Computed values

Crystal; Space group; Method; Remark; Net moment [μB per atom]
TiGe; P213; r2SCAN; -; 0.00
MoP2; Pnma; r2SCAN; -; 0.00
MgAl2SnN4; I-4, #82; r2SCAN; -; 0.00
MgSn2O5; Cmcm, #63; HSE06; -; 0.00
Be4PoSe3; Pm, #6; r2SCAN+rVV10; -; 0.00
HfNbAl2; I4/mmm, #139; r2SCAN; -; 0.00
KPdSn3; I4mm, #107; r2SCAN; -; 0.00
CrTi16V7O40; P1; r2SCAN+U; the magnetic order is undecided; 0.08
Sr5Bi2Sb2; Cmce; r2SCAN+rVV10; -; 0.00
Rb2CuVTe2Se2; C2/c, #15; PBEsol; -; 0.00
Ti5N4; P-1, #2; r2SCAN; -; 0.00
Pt3GeO8; C2/m; r2SCAN; -; 0.00
CaYGe3; Pmmn, #59; r2SCAN; -; 0.00
LiBiTeI2; P3m1, #156; r2SCAN+rVV10; -; 0.00
ordered PbMg0.5Zn3.5SnO4; Cm, #8; r2SCAN; -; 0.00
CuTcO4; P-1; r2SCAN; -; 0.00